## (010)-oriented CuGeO3 surface (P2_1/c), 13.5 Å film
hybrid DFT (HSE06) results
ionization potential: 8.06 eV

## LaSeS (Cm)
hybrid DFT (HSE06) results
excess enthalpy over a mechanical mixture of Immm LaSe2 and Immm LaS2: 16.97 meV per atom

## VRuAg2 (P4/nmm), (101) surface, 8.6 Å film
hybrid DFT (HSE06) results
calculated bandgap energy: 0.00 eV

## (100)-oriented InGaNSb surface (Pmn2_1), 7.6 Å film
DFT (r2SCAN) results
electron affinity χ: 4.01 eV

## Cu6BiAsS8 (F-43m)
DFT (r2SCAN) results
ρ_calc: 4.967 g/cc
mean NN distance: 2.297 Å
lattice constant a: 10.72 Å
average distance from As to its 4 nearest neighbors: 2.369 Å
average distance from Bi to its 4 nearest neighbors: 2.549 Å

## Hf3Zr9O4 (R32), substitutional P on the O site (P_O) (next to 3 Hf and 3 Zr), 1 in 8
DFT (r2SCAN) results
lattice constant a: 5.664 Å
lattice constant c: 31.63 Å
mean dopant-site bond length (CN = 6): 2.474 Å
relative variation of the volume per atom: 3.095 %

## TaVMn2Ir2Al2 (P-4m2), neutral Mn on the Ta site (Mn_Ta), 32-atom cell, from the pure elements
DFT (PBEsol) results
ΔE_f: 0.95 eV

## TiMo2AlC2 MAX phase
DFT (PBEsol) results
DOS within ~0.4 eV of E_F: 0.437 states/eV per atom